According to DFT-r2SCAN, a slab model of the (100) surface of TiIrAu (approximately 13 Å thick, indexed in the ordered unit cell, with Pt on the outermost Au sites) (remark: doubtful) has a D(E) averaged from about 0.2 eV below to about 0.2 eV above EF of 0.760 states/eV per atom.
At the DFT-r2SCAN level, Ta4Nb3 (space group #166) shows a D(E) averaged from about 0.2 eV below to about 0.2 eV above EF of 1.311 states/eV per atom.
At the rev-vdW-DF2 level, HfTe2 (hafnium ditelluride) (space group #166) shows a D(E) averaged from about 0.2 eV below to about 0.2 eV above EF of 0.279 states/eV per atom and a Fermi-surface average of vF of 4.924 10⁵ m/s.
At the r²SCAN+D3(BJ) level, BiGaSnTe (space group #160) shows a D(E) averaged from about 0.2 eV below to about 0.2 eV above EF of 0.056 states/eV per atom.
According to rVV10, an atomically thin sheet of ordered Hf0.5Zr0.5SeTe (space group #6) (1-layer slab) has a D(E) averaged from about 0.2 eV below to about 0.2 eV above EF of 0.234 states/eV per atom.
According to HISS, a (110) slab of inverse Heusler Fe2CoSi (space group #216) (film thickness 5.9 Å) has a D(E) averaged from about 0.2 eV below to about 0.2 eV above EF of 0.234 states/eV per atom, a spin polarization around the Fermi energy of 36.75 % and a largest atomic spin magnetic moment of 3.248 μB.
According to DFT-PBEsol, a (100) slab of Mn2CrCGe (space group #140) (film thickness 10.4 Å) has a D(E) averaged from about 0.2 eV below to about 0.2 eV above EF of 0.815 states/eV per atom and a spin polarization around the Fermi energy of 5.60 %.
At the PBEsol+D3(BJ) level, the (110) surface of Cu4Zn4Al (space group I4/mmm) (11.0 Å film) (remark: doubtful) shows a D(E) averaged from about 0.2 eV below to about 0.2 eV above EF of 0.260 states/eV per atom.
According to DFT-PBEsol, a (11-20) slab of NiAgCu2 (space group #160) (film thickness 5.2 Å) has a D(E) averaged from about 0.2 eV below to about 0.2 eV above EF of 0.755 states/eV per atom, a spin polarization around the Fermi energy of -41.88 % and a largest atomic spin magnetic moment of 0.437 μB.
According to DFT-HSE06, a (0001) film of Ni2Sn3 (about 12 Å thick) (remark: doubtful) has a D(E) averaged from about 0.2 eV below to about 0.2 eV above EF of 0.358 states/eV per atom.
According to DFT-HSE06, a (100) slab of FePd2Cu (space group #139) (film thickness 5.8 Å) (remark: doubtful: the cells may be in different spin or electronic states, so their differences needn't come from the stated change) has a D(E) averaged from about 0.2 eV below to about 0.2 eV above EF of 0.243 states/eV per atom, a spin polarization around the Fermi energy of -22.29 % and a largest atomic spin magnetic moment of 3.600 μB.
According to MS0, the (111) surface of L12 PuPd3 (space group Pm-3m) (4.7 Å film) has a D(E) averaged from about 0.2 eV below to about 0.2 eV above EF of 6.444 states/eV per atom.